At the PBEsol level, P diffusion along the Σ3(111)[1-10] symmetric tilt GB in bcc Mo (remark: the same calculation in r2SCAN missed its lab check) shows a segregation energy from the energetically most favorable site in bulk molybdenum (negative if exothermic) of -1.58 eV.

At the r2SCAN+rVV10 level, vacancy-compensated Tm-doped Pca2₁ Hf0.5Zr0.5O2, Tm on 12.5% of cation sites and vacancies on 3.12% of O sites (0 GPa, Hf14Zr14Tm4O62 quasirandom supercell, single configuration) (remark: not checked against measurements) shows a polycrystalline bulk modulus in the Hill approximation of 213 GPa and a Hill shear modulus, GH of 92 GPa.

At the RPBE//rev-vdW-DF2 level, RhCl adsorbed on Rh(100) (remark: the same calculation in rev-vdW-DF2 missed its lab check) shows a formation energy referenced to solid Rh and gas-phase HCl and H2 of -0.40 eV.

According to r2SCAN, an O atom (bonded to 1 Ga and 2 Zn; 1.94 Å from the defect) at interstitial H (charge -1; as a hydroxyl; nearest metals Zn at 2.5 Å, Zn at 2.5 Å, Zn at 2.5 Å, Zn at 2.8 Å and Ga at 3.2 Å) in amorphous mixed oxide of indium, gallium and zinc in the atomic proportions 1:1:4 (remark: not checked against measurements; a learned potential made the glass; it may ionize in a larger cell; metals trap two of the electrons, and in HSE06 such forms are almost never as stable as charge +1; without the cell's charged background, about 0.2 eV higher per unit of positive charge; with the core hole its sign may differ) has an initial-state O 1s core-level shift (CLS) from the mean O binding energy in the defect-free film of 0.22 eV and a change in the atom's initial-state O 1s binding energy on introducing the defect of 0.19 eV.

According to HSE06, interstitial C near the interface of nitrided SiO2 on the polar faces of 4H-SiC (1.2 Å into the amorphous SiO2 from interface 1, the Si face, (0001), of 4H-SiC against nitrided SiO2, bonded to 1 C + 1 H at charge +2, bonded to 1 C + 1 H + 2 Si at charge -2) (remark: one site in one model; a metastable level; the defect moves or rebonds away from this site; this method missed its lab check) has a thermodynamic transition level ε(-1/-2) relative to the 4H-SiC valence band maximum of 3.09 eV, an EC − ε(-1/-2) of 4H-SiC of 0.05 eV, a -1/-2 CTL referenced to the VBM of amorphous SiO2 of 5.64 eV and a trap level (-1/-2) below EC of a-SiO2 of 1.83 eV.

According to DLPNO-CCSD(T)/CBS//B3LYP-D4 plus ωB97M-V/SMD solvation, the aqueous oxidation of the Si-H bond of Si(SiH3)3-H (a cluster model of silicon) by HO2⁻ (2 further explicit waters, etchant at 1 mol/L, multistep oxidation) (remark: this method missed its lab check; the change with temperature is unreliable) has a base-10 logarithm of the per-bond Eyring rate in s⁻¹ at 80 °C and an etchant concentration of 1 mol L⁻¹ of -0.9.

According to DD-r2SCAN, Si-site Al in zircon-type ZrSiO4 (total magnetization (μB): 2 for q = +1, 1 for q = 0) (remark: the same atoms are lower as another defect) has an offset ΔQ of the potential energy curve minima for charge states +1 and 0 of 2.49 amu^½ Å and a max. atomic displacement, +1/0 of 0.19 Å.

According to r2SCAN, a self-supporting film (orientation (101), thickness 1.26 nm) of Ru2Al3 (space group I4/mmm) (21 atomic planes, both surfaces truncated at the Al plane 0.58 Å above the next Al plane, current in the [1-1-1] direction at 300 K) (remark: not checked against measurements) has a width-normalised ballistic conductance for a chemical potential shift of -0.2 eV of 5.54 G₀/nm, a width-normalised ballistic conductance for a chemical potential shift of -0.1 eV of 5.39 G₀/nm, a width-normalised ballistic conductance for a chemical potential shift of +0.1 eV of 4.76 G₀/nm and a width-normalised ballistic conductance for a chemical potential shift of +0.2 eV of 3.83 G₀/nm.

At the r2SCAN on r2SCAN+rVV10 geometries level, a C atom (bonded to 2 C and 2 Co) of intact adsorbed dicobalt hexacarbonyl tert-butylacetylene on clean m-ZrO2(-111) (surface concentration Γ = 0.75 nm⁻²) (remark: at best metastable, as a reacted form is lower) shows a ground-state q_Bader(C) of -0.34 e.

At the HSE06 on r2SCAN geometries level, an O atom (bonded to 1 In, 1 Ga and 2 Zn; 3.38 Å from the defect) at an O vacancy holding one H (charge -1; as H on metal; the missing O was bonded to 1 In, 1 Ga and 1 Zn; nearest metals Ga at 1.6 Å, Zn at 1.7 Å, In at 2.5 Å, Zn at 3.2 Å and Ga at 3.2 Å) in amorphous mixed oxide of indium, gallium and zinc in the atomic proportions 1:2:1 (remark: such values missed their lab check; a learned potential made the glass; metals trap two of the electrons, and in HSE06 such forms are almost never as stable as charge +1) shows a ¹⁷O quadrupole coupling constant (C_Q) of 2.65 MHz.

According to HSE06-D3(BJ)//r2SCAN+rVV10, the reaction Zr(CF3COO)2* + CF3COOH(g) → Zr(CF3COO)3* + H* (on O) at a top Zr atom (originally bonded to 6 O) on clean m-ZrO2(-111) (1.33 nm² surface cell) (remark: not checked against measurements; a state may be metastable) has a ΔE_rxn for the ligand-uptake step of -1.85 eV.

At the r2SCAN+rVV10 level, the etch step (*Ge)2(*GeBr)GeBr + H2O(g) → (*Ge)2(*GeBr)Ge(OH) + HBr(g) (H2O replacing Br) on Br-terminated Ge(100)-(2×1) (one Br per dimer atom) (1.28 nm² surface cell) (remark: its k-points omit Γ, so the gap may be too wide) shows a computed E_gap (thin slab, incl. surface states, before reaction) of 1.26 eV, a computed transition-state bandgap of the thin slab with surface states of 1.24 eV and a computed electronic gap of the thin product slab (surface states included, no gas-phase products present) of 1.28 eV.

According to CCSD(T)//ωB97X-D3(BJ), the gas-phase ion-pair formation e⁻ + MoCp(OMe) → MoCp⁺ + OCH3⁻ + e⁻ (remark: not checked against measurements) has an Eth (thermochemical, 0 K) of 9.32 eV.

According to binary-encounter-Bethe (BEB) theory on G0W0 levels//ωB97X-D3(BJ), gaseous Si(CH2SiMe3)Cl3 (name: trichloro(trimethylsilylmethyl)silane) (remark: this method missed its lab check) has a maximum total electron ionization cross section σ_max of 28.6 Å².

At the DD-PBE0 on HSE06 geometries level, Hf-site Si next to O-site S in monoclinic HfO2 (charge -1, spin 1/2, on the O site with 4 Hf at a mean 2.20 Å, about C1 symmetry, nucleus: O with 1 Si at 1.70 Å and 2 Hf at 2.12 to 2.13 Å, 1.7 Å from the atom with the most spin) (remark: this charge is never the stable one) shows an isotropic part of the ¹⁷O hyperfine tensor of -56.9 MHz, an anisotropic ¹⁷O hyperfine coupling constant b (A∥ = a + 2b) of -7.02 MHz, a nuclear quadrupole coupling constant of ¹⁷O of 2.46 MHz and a Voronoi atomic spin population ρ of 0.050 electrons.

At the harmonic transition-state theory on r2SCAN+rVV10//rev-vdW-DF2 level, the reaction SiH2Cl2* → SiHCl2* + H* on Si-terminated TaSi2(10-12) precovered with 7.9 CH3O per nm² (1.53 nm² cell) (remark: the same calculation in rev-vdW-DF2 missed its lab check on clean surfaces' barriers; the surface itself rearranges; the layer rearranges into a lower form than its reference; an adsorbed state may be short-lived; it may split as it lands; the layer has a lower arrangement that the search missed; counts from the reactant's rearranged layer; the top may be too high, as its layer is in a higher form than the reactant's; the search may have missed a lower arrangement of the layer; may include a further rebuilding of the surface; the barrier may be too low, as DFT didn't follow the whole path) shows a log₁₀ of the forward rate constant kf (s⁻¹) at 200 °C of 4.6, a log₁₀ of the forward rate constant kf (s⁻¹) at 300 °C of 5.7 and a log₁₀ of the forward rate constant kf (s⁻¹) at 400 °C of 6.6.

At the rev-vdW-DF2 level, the band of the skeletal bend at O bonded to Al, C and Ru (mixed with the rock of CH3 bonded to C; the higher in wavenumber of 2 such; one mode per cell) at the reacting site after the step AlMe2(OiPr) → AlMe(OiPr)* + Me* on pristine Ru(0001) (cell area 1.0 nm²) (remark: such values missed their lab check in r2SCAN+rVV10; the product may have lower forms) shows a harmonic normal-mode frequency of 526 cm^-1.

At the rev-vdW-DF2//r2SCAN+rVV10 level, the reaction Al(dmae)2* + F* + Hdmae(g) → Al(dmae)3* + HF(g) (dmae = 2-dimethylaminoethoxide) at a top Al atom (originally bonded to 5 F) on surface site with coordination number 5 on α-AlF3(01-12) (1.92 nm² surface cell) (remark: not checked against measurements; a state may be metastable; crowded by its periodic images) shows a ΔE_rxn for the ligand-uptake step of 0.32 eV.

At the r2SCAN+rVV10 level, layered hexagonal (held flat) Al0.67Sc0.33N with Ca on 2.08% of the cation sites and Ti on 2.08% of the cation sites (stress-free, one quasi-random Al30Sc16TiCaN48 cell) shows a unit-cell volume per cation site of 22.11 Å3 and a c/a ratio of 1.245.

According to TASK on r2SCAN+rVV10 geometries, a ferroelectric o-phase (Pca21) Hf0.5Zr0.5O2 (001) layer between two grounded Mo (110) contacts (8 cation planes thick, ordered alloy, bcc Mo strained to fit the film, abrupt single-domain model, polarization counted from cubic fluorite, with 1 O added for each outermost cation at its top interface, at the bottom electrode) (remark: the same calculation in r2SCAN+rVV10 missed its lab check; includes any change in the interface's bonding) has a Φn(P away from electrode) − Φn(P toward electrode) of 0.09 eV.

At the r2SCAN level, a Zn atom (bonded to 4 O; 2.81 Å from the defect) at interstitial H (charge -1; as H on metal; nearest metals Ga at 1.6 Å, Zn at 2.1 Å, Zn at 2.8 Å, Ga at 2.9 Å and Zn at 3.5 Å) in amorphous Ga-Zn oxide (Ga:Zn = 2:1) (remark: not checked against measurements; a learned potential made the glass; usually not the lowest form at this charge; includes a lasting rearrangement of the glass; without the cell's charged background, about 0.2 eV higher per unit of positive charge; with the core hole its sign may differ) shows an initial-state Zn 1s core-level shift (CLS) from the mean Zn binding energy in the defect-free film of -0.46 eV and a change in the atom's initial-state Zn 1s binding energy on introducing the defect of -0.03 eV.

According to LC-ωPBE-D3(BJ)/SMD//B3LYP-D4, the reaction of OH⁻(aq) with the low-k SiOCH model cluster Si(CH3)(OH)2-OSiH3 that cleaves the Si–O bond (no extra explicit waters, [etchant] = 1 mol/L, by an associative mechanism) (remark: this method missed its lab check; with so few waters the barrier may be far off) has a largest free energy barrier at 25 °C measured from the reactants or any preceding minimum of 61.2 kJ/mol and a base-10 logarithm of the per-bond Eyring rate in s⁻¹ at 25 °C and an etchant concentration of 1 mol L⁻¹ of 2.1.

At the rev-vdW-DF2//r2SCAN+rVV10 level, the reaction Sn(Me2amd)* + F* + H(Me2amd)(g) → Sn(Me2amd)2* + HF(g) (Me2amd = N,N'-dimethylacetamidinate) at a top Sn atom (originally bonded to 6 F) on (001) SnF4 (1.65 nm² surface cell) (remark: not checked against measurements) shows a ΔE_rxn for the ligand-uptake step of -0.48 eV.

At the HSE06 ΔSCF on r2SCAN geometries level, an O atom (neighbours In at 2.05 Å (which has 5 O), Zn at 2.05 Å (4 O), In at 2.08 Å (5 O); 2.72 Å from the defect) at an O vacancy with one H 3.7 Å away (charge -1; as H on metal; the missing O was bonded to 1 In and 2 Zn; the metals nearest to the vacant site are Zn at 1.7 Å, In at 1.8 Å, Zn at 1.8 Å, Zn at 3.0 Å and In at 3.4 Å) in amorphous In-Zn-O with In:Zn = 2:1 (remark: not checked against measurements; a learned potential made the glass; it may ionize in a larger cell; metals trap two of the electrons, and in HSE06 such forms are almost never as stable as charge +1; without the cell's charged background, about 0.2 eV higher per unit of positive charge) shows an EB(O 1s) − ⟨EB(O 1s, defect-free film)⟩ of -0.32 eV.

According to HSE06 on r2SCAN geometries, an In atom (neighbours O at 2.08, 2.09, 2.10, 2.17, 2.38 and 2.39 Å; nearest metal Zn at 2.94 Å; 2.59 Å from the defect) at interstitial H (charge +1; as a hydroxyl; nearest metals Zn at 2.3 Å, In at 2.6 Å, Ga at 2.8 Å, Zn at 2.9 Å and Ga at 2.9 Å) in amorphous mixed oxide of indium, gallium and zinc in the atomic proportions 1:3:2 (remark: such values missed their lab check, which had only other elements; a learned potential made the glass; includes a lasting rearrangement of the glass) has a C_Q(¹¹⁵In) of -118 MHz and a quadrupole asymmetry parameter η of 0.54.

At the r2SCAN+rVV10//rev-vdW-DF2 level, SiH2I adsorbed on the Cp-precovered, Co/Si-terminated CoSi(100) surface (1.9 Cp/nm²) (surface cell area 1.56 nm²) (remark: the same calculation in rev-vdW-DF2 missed its lab check on clean surfaces; the slab's lower magnetic state isn't used) shows a formation energy relative to SiH4(g), HI(g) and H2(g) of -2.89 eV.

According to HSE06, C on O's site next to Y on Al's site in alpha-Al2O3 (space group R-3c) (charge 0, spin 1, about C1 symmetry, nucleus: Al with 5 O at 1.86 to 1.99 Å and 1 C at 1.96 Å, 1.96 Å from the atom with the most spin) has a ²⁷Al nuclear quadrupole coupling constant (NQCC) of -8.74 MHz, a η of 0.22, a Voronoi atomic spin population ρ of 0.046 electrons, a local s-channel spin population (PAW-sphere projection) of 0.005 electrons, a PAW-sphere p spin population of the atom of 0.013 electrons and an atomic d spin population ρd (PAW sphere) of 0.012 electrons.

At the r2SCAN on r2SCAN+rVV10 geometries level, a freestanding (10-10)-oriented film of wurtzite GaN (P63mc, 6 cation layers thick) (2×1 cell, bare, 1 Y_Ga per 33 Å² cell, dopants in the outermost cation layer) (remark: the same calculation in r2SCAN+rVV10 missed its lab check) shows a segregation energy relative to the middle of the film (negative = favorable) of -1.213 eV per Y.

According to r2SCAN, interstitial B in Ti2N (space group P42/mnm) (most stable site, B next to 6 Ti and 2 N) has a net Bader charge of boron of -1.66 e and a boron atomic volume V from Bader partitioning of 12.9 Å3.

At the optB88-vdW//rev-vdW-DF2 level, AlH3(N(CH3)3) adsorbed on Al-terminated Al3Ti(110) precovered with 17.9 Ti per nm² (surface cell area 1.4 nm²) (remark: the same calculation in rev-vdW-DF2 missed its lab check on clean surfaces; the program warned about an electronic state; an adsorbed state may be short-lived; it may split as it lands) shows an E_ads (negative if bound) of -4.17 eV and an E_ads − E_ads(clean surface), positive if weaker of -2.79 eV.

According to optB86b-vdW, a bilayer of PtSSe (Se-Pt-S from the bottom) on GaS midway between AbbA BaC and AbbA CbA stacking (site letters run upward, cations lowercase and anions uppercase, layers constrained to equal in-plane lattice constants) (remark: not checked against measurements; sensitive to the choice of valence shells) has a total energy relative to the AbbA BaC-stacked bilayer of 14.21 meV per unit cell and a vertical distance between the nearest atomic planes of adjacent layers of 3.247 Å.

At the LC-ωPBE-D3(BJ)/SMD//B3LYP-D4 level, the Si-H bond cleavage of cluster SiH(GeH3)2-H (SiGe model) by OH⁻(aq) with N(CH3)4⁺(aq) (associative mechanism, 3 additional explicit waters, preformed etchant complex at 1 mol/L) (remark: this method missed its lab check; no saddle was found, so a constrained structure stands in for it) shows a relative free energy of TS2 at 25 °C (Si-H cleavage, separated reactants taken as zero) of 69.0 kJ/mol.